Compound	Space group	System	Method	Remark	Substitution energy [eV]
Ti₃GeN₂	P6₃/mmc, No. 194	C at the N position (C_N), 1/16 substitution	r²SCAN	-	1.51
Ca₉Sn₃O₂	P3̄m1, No. 164	Sr at the Ca position (Sr_Ca) (14-fold site), 1/18 substitution	LDA	doubtful: it includes the strain energy of another functional's geometry	0.26
Ag₁₂Ga₃Sn	P4/mmm, No. 123	Pb at the Ga position (Pb_Ga) (site 2 of 2), 1/6 substitution	LDA	doubtful: it includes the strain energy of another functional's geometry	0.75
zinc-blende lithium bromide	-	Te at the Br position (Te_Br), 1/27 substitution	HSE	-	3.29
Sc₃Rh₂In₄	P6̄, No. 174	Ga at the In position (Ga_In) (12-fold site), 1/12 substitution	r²SCAN	-	-0.24
WMoRu₃Co₃	P6̄m2, No. 187	Rh at the Ru position (Rh_Ru), 1/9 substitution	r²SCAN+rVV10	-	-0.38
Cu₃BiS₄	Pmn2₁, No. 31	Sb at the Bi position (Sb_Bi), 1/4 substitution	r²SCAN+D3(BJ)-ATM	doubtful: it includes the strain energy of another functional's geometry	-0.06
ordered W₀.₅Mo₂.₅Al	P4̄m2, No. 115	Ti at the W position (Ti_W), 1/4 substitution	MS-PBEl	doubtful: it includes the strain energy of another functional's geometry	-0.59
D019 trititanium aluminide	-	Rh at the Ti position (Rh_Ti), 1/18 substitution	SevenNet-l3i5 (machine-learned potential)	-	-1.13
In₃Ga₃Al₂As₈	Cm, No. 8	Si at the Al position (Si_Al) (site 1 of 2), 1/6 substitution	MS1	doubtful: it includes the strain energy of another functional's geometry	2.09
K₅AuBi₂	R3̄m, No. 166	Cs at the K position (Cs_K) (next to 6 Bi and 8 K), 1/20 substitution	r²SCAN	-	-0.02
AgCuZnSnTe4	I-4	Ga substituting for Zn, 1 in 5	HSE	doubtful: it includes the strain energy of another functional's geometry	0.58
WP2	Cmc21	Cu substituting for W, 1 in 12	GGA-PBEsol	-	2.62
Ta₂WMoS₈	P6̄m2, No. 187	Sb at the W position (Sb_W), 1/4 substitution	r²SCAN+D3(BJ)	-	4.92
CaRh2P2	I4/mmm	Au substituting for Rh, 1 in 10	BEEF-vdW	doubtful: it includes the strain energy of another functional's geometry	1.89
MoPt₂	Cmcm, No. 63	W at the Mo position (W_Mo), 1/12 substitution	HSE	doubtful: it includes the strain energy of another functional's geometry	-0.02